Calculated properties

Compound & Symmetry & Case & Theory & Hole eff. mass (directional harmonic avg.) [mₑ] \\
\hline
trigonal ordered Mg0.5Cd0.5S0.5Se0.5 & P3m1, No. 156 & +2.4% uniaxial strain along [11-20] & GLLB-SC & 0.560 \\